First-principles data

Hf$_2$Mg$_2$BaO$_7$ (I4/mmm, no. 139), temp. 300 K | DFT (r2SCAN) | lattice thermal conductivity along the a axis: 5.1 W m-1 K-1 | b-axis lattice thermal conductivity: 5.1 W m-1 K-1 | κ$_L$,c: 1.8 W m-1 K-1